{"compound": "BaSrCa2Zn4Sn4", "space_group": "C2/m", "method": "DFT-LDA", "remark": "doubtful: it relaxed to a cell whose proportions differ from the given one's by over 8%", "cell volume per atom [Å3/atom]": 24.6}
{"compound": "HfZrCu2Ga2", "space_group": "P-6m2", "method": "HSE06 hybrid DFT", "cell volume per atom [Å3/atom]": 16.5}
{"compound": "hafnium tungsten oxide HfWO5", "space_group": "Cm", "method": "HSE06 hybrid DFT", "computed E_g [eV]": 2.16}
{"compound": "TiSc4AsTe2", "space_group": "P2/m", "method": "r2SCAN+rVV10", "remark": "not the ground state", "net magnetic moment μ [μB/atom]": 0.39}
{"compound": "PtNi3", "space_group": "I4/mmm", "system": "spins ferromagnetic", "method": "DFT-LDA", "electronic DOS in a window of about ±0.4 eV centered on the Fermi energy [states/eV per atom]": 1.582, "spin polarization near the Fermi level [%]": -47.42, "maximum spin magnetic moment on a single atom [Bohr magnetons]": 0.638}
{"compound": "Sr-Au-Al-Ga compound Sr4Au6AlGa", "space_group": "Fmm2", "method": "GGA-PBEsol", "electronic DOS in a window of about ±0.4 eV centered on the Fermi energy [states/eV per atom]": 0.525}
{"compound": "Ti-Fe-In compound TiFe2In", "space_group": "P4/mmm", "system": "up-down-up-down spin configuration", "method": "GGA-PBEsol", "net magnetic moment μ [μB/atom]": 0.00}
{"compound": "Co-Ni-Pd compound CoNi2Pd2", "space_group": "I4/mmm", "method": "r2SCAN meta-GGA", "net magnetic moment μ [μB/atom]": 0.79}
{"compound": "TiB", "space_group": "Pnma", "system": "+2.4% biaxial strain in the (010) plane", "method": "CHGNet 0.3.0 (machine-learned potential)", "strain energy [meV atom⁻¹]": 8.265, "mean in-plane normal stress in the tension-positive convention [GPa]": 4.964}
{"compound": "GaBr2", "space_group": "C2/m", "system": "at 6 GPa", "method": "HSE06 hybrid DFT", "conduction-band effective mass [m_0]": 0.32}
{"compound": "Ta12SnRh3", "space_group": "Fm-3", "method": "PET-OMat-S (machine-learned potential)", "Voigt–Reuss–Hill shear modulus [GPa]": 89.83, "Young's modulus (Voigt–Reuss–Hill average) [GPa]": 234.8, "C11 [GPa]": 395.3, "C12 [GPa]": 106.4, "C44 [GPa]": 64.72, "Poisson's ratio (Hill)": 0.307}
{"compound": "Co-Pd-Pt compound CoPdPt", "space_group": "Imm2", "method": "MACE-MPA-0 (machine-learned potential)", "Voigt–Reuss–Hill shear modulus [GPa]": 73.63, "Young's modulus (Voigt–Reuss–Hill average) [GPa]": 196.5, "Poisson's ratio (Hill)": 0.334, "longitudinal sound velocity v_l (polycrystalline) [km/s]": 4.592, "transverse wave speed c_T in a polycrystalline solid [km/s]": 2.292, "Debye temperature derived from elastic moduli [K]": 315.9}
{"compound": "C3H5AuClN", "space_group": "P21/m", "method": "GGA-PBEsol", "remark": "doubtful: it includes the strain energy of another functional's geometry", "E_form [eV per atom]": -0.10}
{"compound": "GaAlSe2", "space_group": "P-6m2", "method": "rev-vdW-DF2", "remark": "without LO-TO splitting", "maximum zone-center phonon frequency (no LO-TO splitting) [cm^-1]": 448}
{"compound": "Co-Ag compound CoAg", "space_group": "P4/nmm", "method": "PBEsol+SOC", "electronic DOS in a window of about ±0.2 eV centered on the Fermi energy [states/eV per atom]": 0.729, "maximum spin magnetic moment on a single atom [Bohr magnetons]": 1.665, "maximum absolute local orbital moment [Bohr magnetons]": 0.069}
{"compound": "cobalt platinum silicide Co4PtSi5", "space_group": "P4/m", "method": "AM05", "computed E_g [eV]": 0.00}
{"compound": "Co-Ag-Cu-In compound Co2AgCu2In", "space_group": "P3m1", "method": "r2SCAN meta-GGA", "electronic DOS in a window of about ±0.2 eV centered on the Fermi energy [states/eV per atom]": 0.819, "spin polarization near the Fermi level [%]": -60.40, "maximum spin magnetic moment on a single atom [Bohr magnetons]": 1.546}
{"compound": "LaNa2BiS4", "space_group": "P-1", "system": "-1% uniaxial strain along [001]", "method": "HSE06 hybrid DFT", "computed E_g [eV]": 3.12}
{"compound": "GaCuSiTe4", "space_group": "I-4", "system": "in the CuInSiTe4 lattice", "method": "rSCAN", "remark": "doubtful", "harmonic mean of the directional hole effective masses [m_0]": 0.456}
{"compound": "CaAlBSnO6", "space_group": "R3", "method": "PET-OMat-S (machine-learned potential)", "B_0 [GPa]": 96}
{"compound": "GaIn4P2Sb3", "space_group": "C2", "method": "GGA-PBEsol", "cell volume per atom [Å3/atom]": 23.3}
{"compound": "Fe4CoSn2", "space_group": "R-3m", "system": "at 12 GPa", "method": "r2SCAN meta-GGA", "lattice parameter along the a axis [Å]": 4.164, "cell parameter along the c axis [Å]": 18.35, "density ρ [g/cm³]": 9.393, "average distance from each atom to its closest neighbor [Å]": 2.450, "minimum first-shell coordination distance d_min of Sn [Å]": 2.571, "d_max from Sn to its first coordination shell [Å]": 3.132}
{"compound": "BiAs7O12", "space_group": "P1", "method": "SevenNet-l3i5+D3(BJ) (machine-learned potential)", "B_0 [GPa]": 16}
{"compound": "Li6Cu2In", "space_group": "Immm", "method": "GGA-PBEsol", "remark": "without LO-TO splitting", "maximum zone-center phonon frequency (no LO-TO splitting) [cm^-1]": 420}